Simulation summary

an O vacancy in amorphous In-Ga oxide (In:Ga = 1:2), 180-atom sample no. 8 by HISS + transition-state theory with r2SCAN prefactors (remark: a learned potential made the glass; not checked against measurements; corrected for the glass's own relaxation; a lower path may be missing) -> log10 of the defect's diffusivity in cm²/s (charge +2, at 100 °C) -29.6, log10 of the defect's diffusivity in cm²/s (charge +2, at 200 °C) -23.5, log10 of the defect's diffusivity in cm²/s (charge +2, at 300 °C) -19.6, log10 of the defect's diffusivity in cm²/s (charge +2, at 400 °C) -16.8
missing oxygen atom in the amorphous InGaZnO4 network, N = 168 atoms, sample 2 by HISS + transition-state theory with r2SCAN prefactors (remark: a learned potential made the glass; not checked against measurements) -> log10 of the defect's diffusivity in cm²/s (charge +2, at 100 °C) -21.2, log10 of the defect's diffusivity in cm²/s (charge +2, at 200 °C) -16.9, log10 of the defect's diffusivity in cm²/s (charge +2, at 300 °C) -14.2, log10 of the defect's diffusivity in cm²/s (charge +2, at 400 °C) -12.4
H interstitial in amorphous Ga-Zn-O (Ga:Zn = 1:1), N = 162 atoms, sample 3 by HISS + transition-state theory with r2SCAN prefactors (remark: a learned potential made the glass; the activation energy is too high, to judge by measurements) -> log10 of the defect's diffusivity in cm²/s (charge +1, at 100 °C) -19.5, log10 of the defect's diffusivity in cm²/s (charge +1, at 200 °C) -15.4, log10 of the defect's diffusivity in cm²/s (charge +1, at 300 °C) -12.8, log10 of the defect's diffusivity in cm²/s (charge +1, at 400 °C) -10.9
V_O in amorphous Ga-Zn-O (Ga:Zn = 5:1 at. ratio), N = 174 atoms, sample 1 by HSE06 + transition-state theory with r2SCAN prefactors (remark: a learned potential made the glass; not checked against measurements; corrected for the glass's own relaxation; a lower path may be missing) -> log10 of the defect's diffusivity in cm²/s (at 100 °C, Fermi level at the conduction band minimum, with trapping at charge 0) -34.3, log10 of the defect's diffusivity in cm²/s (at 200 °C, Fermi level at the conduction band minimum, with trapping at charge 0) -27.3, log10 of the defect's diffusivity in cm²/s (at 300 °C, Fermi level at the conduction band minimum, with trapping at charge 0) -22.8, log10 of the defect's diffusivity in cm²/s (at 400 °C, Fermi level at the conduction band minimum, with trapping at charge 0) -19.6
an O vacancy in amorphous In-Ga-Zn oxide (In:Ga:Zn = 1:4:1), 174-atom sample no. 1 by HSE06 (relaxed in HSE06) + transition-state theory with r2SCAN prefactors (remark: a learned potential made the glass; not checked against measurements; corrected for the glass's own relaxation; a lower path may be missing) -> log10 of the defect's diffusivity in cm²/s (at 100 °C, Fermi level at the conduction band minimum, with trapping at charge 0) -33.2, log10 of the defect's diffusivity in cm²/s (at 200 °C, Fermi level at the conduction band minimum, with trapping at charge 0) -26.8, log10 of the defect's diffusivity in cm²/s (at 300 °C, Fermi level at the conduction band minimum, with trapping at charge 0) -22.7, log10 of the defect's diffusivity in cm²/s (at 400 °C, Fermi level at the conduction band minimum, with trapping at charge 0) -19.7
interstitial H in amorphous In-Ga-Zn oxide (In:Ga:Zn = 4:2:3), 168-atom sample no. 4 by HISS + transition-state theory with r2SCAN prefactors (remark: a learned potential made the glass; the activation energy is too high, to judge by measurements) -> log10 of the defect's diffusivity in cm²/s (charge +1, at 100 °C) -24.5, log10 of the defect's diffusivity in cm²/s (charge +1, at 200 °C) -19.5, log10 of the defect's diffusivity in cm²/s (charge +1, at 300 °C) -16.2, log10 of the defect's diffusivity in cm²/s (charge +1, at 400 °C) -13.9
V_O in amorphous In-Zn-O (In:Zn = 1:5 at. ratio), N = 150 atoms, sample 3 by HISS + transition-state theory with r2SCAN prefactors (remark: a learned potential made the glass; not checked against measurements; the highest saddle's energy is only estimated; corrected for the glass's own relaxation; a lower path may be missing) -> log10 of the defect's diffusivity in cm²/s (charge +2, at 100 °C) -20.9, log10 of the defect's diffusivity in cm²/s (charge +2, at 200 °C) -16.6, log10 of the defect's diffusivity in cm²/s (charge +2, at 300 °C) -13.8, log10 of the defect's diffusivity in cm²/s (charge +2, at 400 °C) -11.9
V_O defect in amorphous In-Ga-Zn oxide, In/Ga/Zn = 2/3/1, sample-averaged by HSE06 (relaxed in HSE06) + transition-state theory with r2SCAN prefactors (remark: a learned potential made the glass; not checked against measurements) -> log10 of the defect's diffusivity in cm²/s (at 100 °C, Fermi level at the conduction band minimum, with trapping at charge 0) -22.1, log10 of the defect's diffusivity in cm²/s (at 200 °C, Fermi level at the conduction band minimum, with trapping at charge 0) -17.7, log10 of the defect's diffusivity in cm²/s (at 300 °C, Fermi level at the conduction band minimum, with trapping at charge 0) -14.8, log10 of the defect's diffusivity in cm²/s (at 400 °C, Fermi level at the conduction band minimum, with trapping at charge 0) -12.8
V_O defect in amorphous In-Ga-Zn oxide, In/Ga/Zn = 1/2/1, N = 171 atoms, sample 2 by DD-PBE0 + transition-state theory with r2SCAN prefactors (remark: a learned potential made the glass; not checked against measurements; corrected for the glass's own relaxation) -> log10 of the defect's diffusivity in cm²/s (at 100 °C, Fermi level at the conduction band minimum, with trapping at charge 0) -24.3, log10 of the defect's diffusivity in cm²/s (at 200 °C, Fermi level at the conduction band minimum, with trapping at charge 0) -19.5, log10 of the defect's diffusivity in cm²/s (at 300 °C, Fermi level at the conduction band minimum, with trapping at charge 0) -16.4, log10 of the defect's diffusivity in cm²/s (at 400 °C, Fermi level at the conduction band minimum, with trapping at charge 0) -14.1
a-In-Ga-Zn-O (In:Ga:Zn = 4:1:1) containing an H_i defect, N = 174 atoms, sample 3 by HSE06 (relaxed in HSE06) + transition-state theory with r2SCAN prefactors (remark: a learned potential made the glass; the activation energy is too high, to judge by measurements) -> log10 of the defect's diffusivity in cm²/s (charge +1, at 100 °C) -19.2, log10 of the defect's diffusivity in cm²/s (charge +1, at 200 °C) -15.4, log10 of the defect's diffusivity in cm²/s (charge +1, at 300 °C) -12.9, log10 of the defect's diffusivity in cm²/s (charge +1, at 400 °C) -11.2
a-In-Ga-Zn-O (In:Ga:Zn = 1:3:2) containing an H_i defect, N = 168 atoms, sample 7 by HSE06 (relaxed in HSE06) + transition-state theory with r2SCAN prefactors (remark: a learned potential made the glass; the activation energy is too high, to judge by measurements) -> log10 of the defect's diffusivity in cm²/s (at 100 °C, Fermi level at the conduction band minimum, with trapping at charge -1) -16.3, log10 of the defect's diffusivity in cm²/s (at 200 °C, Fermi level at the conduction band minimum, with trapping at charge -1) -13.2, log10 of the defect's diffusivity in cm²/s (at 300 °C, Fermi level at the conduction band minimum, with trapping at charge -1) -11.2, log10 of the defect's diffusivity in cm²/s (at 400 °C, Fermi level at the conduction band minimum, with trapping at charge -1) -9.9
a-In-Ga-Zn-O (In:Ga:Zn = 1:1:4) containing an H_i defect, sample-averaged by HISS + transition-state theory with r2SCAN prefactors (remark: a learned potential made the glass; the activation energy is too high, to judge by measurements) -> log10 of the defect's diffusivity in cm²/s (charge +1, at 100 °C) -19.0, log10 of the defect's diffusivity in cm²/s (charge +1, at 200 °C) -15.2, log10 of the defect's diffusivity in cm²/s (charge +1, at 300 °C) -12.6, log10 of the defect's diffusivity in cm²/s (charge +1, at 400 °C) -10.9
H interstitial in amorphous In-Zn-O (In:Zn = 2:1), N = 168 atoms, sample 1 by HISS + transition-state theory with r2SCAN prefactors (remark: a learned potential made the glass; the activation energy is too high, to judge by measurements) -> log10 of the defect's diffusivity in cm²/s (charge +1, at 100 °C) -19.9, log10 of the defect's diffusivity in cm²/s (charge +1, at 200 °C) -15.7, log10 of the defect's diffusivity in cm²/s (charge +1, at 300 °C) -13.0, log10 of the defect's diffusivity in cm²/s (charge +1, at 400 °C) -11.1
H interstitial in amorphous Ga-Zn-O (Ga:Zn = 1:5), N = 150 atoms, sample 7 by r2SCAN + transition-state theory (remark: a learned potential made the glass; the activation energy is too high, to judge by measurements) -> log10 of the defect's diffusivity in cm²/s (charge +1, at 100 °C) -18.3, log10 of the defect's diffusivity in cm²/s (charge +1, at 200 °C) -14.6, log10 of the defect's diffusivity in cm²/s (charge +1, at 300 °C) -12.2, log10 of the defect's diffusivity in cm²/s (charge +1, at 400 °C) -10.5
H interstitial in amorphous In2O3, N = 180 atoms, sample 7 by HSE06 (relaxed in HSE06) + transition-state theory with r2SCAN prefactors (remark: a learned potential made the glass; the activation energy is too high, to judge by measurements) -> log10 of the defect's diffusivity in cm²/s (charge +1, at 100 °C) -18.4, log10 of the defect's diffusivity in cm²/s (charge +1, at 200 °C) -14.8, log10 of the defect's diffusivity in cm²/s (charge +1, at 300 °C) -12.5, log10 of the defect's diffusivity in cm²/s (charge +1, at 400 °C) -10.9
V_O in amorphous In-Zn-O (In:Zn = 1:3 at. ratio), N = 153 atoms, sample 6 by r2SCAN + transition-state theory (remark: a learned potential made the glass; not checked against measurements; corrected for the glass's own relaxation) -> log10 of the defect's diffusivity in cm²/s (charge +2, at 100 °C) -19.3, log10 of the defect's diffusivity in cm²/s (charge +2, at 200 °C) -15.2, log10 of the defect's diffusivity in cm²/s (charge +2, at 300 °C) -12.6, log10 of the defect's diffusivity in cm²/s (charge +2, at 400 °C) -10.8